We ran r²SCAN+rVV10 on Zr-site-substituted SrZrO3 in the perovskite structure (4 Hf per 8 f.u.) (single stress-free SQS cell, P-1) (remark: not checked against measurements) and found that its Zr effective coordination number is 6, its Δr_max(Zr) from the ideal site is 0.00 Å, its mean distance between hafnium and its coordinating neighbours is 2.081 Å, its shortest bond distance involving hafnium is 2.076 Å, its Hf effective coordination number is 6 and its Δr_max(Hf) from the ideal site is 0.00 Å.